Calculated properties

* KRb3Pt2H4 in P-4m2, -1.6% uniaxial strain along [100]: WC V/N 25.1 Å^3/atom
* orthorhombic Rb2Na2MgZn3As4 in Fmm2, #42, pressurized to 3 GPa: DFT-HSE06 unit cell dimension a 8.408 Å, lattice constant b 8.448 Å, lattice parameter c 15.62 Å, crystallographic density D_x 4.414 g/cm3, ⟨d_NN⟩ 2.765 Å, d_min(Na–first shell) 3.032 Å
* Sc4PAs3 in Cmmm, +3% uniaxial strain along [010], other dimensions held: PET-OMat-S (machine-learned potential) energy relative to the unstrained structure 9.510 meV atom⁻¹, σ (uniaxial, tension positive) 4.744 GPa
* Cs2SrZn2Se2S2 in C2/m: DFT-r2SCAN mean nearest-neighbour distance of Se 2.547 Å, mean nearest-neighbour distance of S 2.274 Å
* orthorhombic ordered AlP0.8Sb0.2 in Imm2, #44: DFT-r2SCAN V/N 22.1 Å^3/atom
* cubic aluminum vanadate (AlVO4) in F-43m, #216, +2% biaxial strain parallel to (001): MS2 calculated electronic band gap 3.52 eV
* monoclinic Cs4Cu4TeSe3 in Cm, #8: DFT-PBEsol formation energy from the elements -0.65 eV atom⁻¹
* ottemannite (tin sesquisulfide), uniaxial [010] strain of +1.5%, laterally clamped: DFT-HSE06 calculated electronic band gap 1.56 eV [measured: unstrained Sn2S3 (Pnma): band gap = 1.1 eV (single crystal, 300 K, indirect, XPS and IPES)]
* tetragonal ScPt5P in P4/mmm, #123: PET-OMat-S (machine-learned potential) elastic stiffness constant C44 59.32 GPa, Poisson's ratio ν_H in the Hill approximation 0.342, isotropic aggregate V_P 4.330 km s⁻¹, transverse acoustic velocity v_T in polycrystalline form 2.122 km s⁻¹, θ_D from elastic constants 282.5 K
* CaPdGaGe in R3m: DFT (LDA) V/N 19.8 Å^3/atom
* trigonal Ti2ZrS4Se2 in P3m1, #156, (0001) plane strained biaxially by +1%, remaining dimensions unchanged: r2SCAN+D3(BJ) (remark: without LO-TO splitting) top zone-centre optical mode 355 cm-1
* trigonal MgCdSSe in P3m1, #156, pressurized to 3 GPa: PET-OMAD-S (machine-learned potential) V/N 24.1 Å^3/atom